DFT results

With rVV10, we obtain for Sn4S3O3 [Cm] (remark: doubtful: the cell and its end members may not have kept one structure) an alloy formation enthalpy from the C2/m parent compounds Sn2O3 and Sn2S3 of 80.75 meV/atom.